Computed values

According to HSEsol, CsYbI₃(001) (space group Pnma, orthorhombic) (slab thickness = 16.6 Å) (remark: 4f levels left out) has a theoretical band gap of 4.64 eV.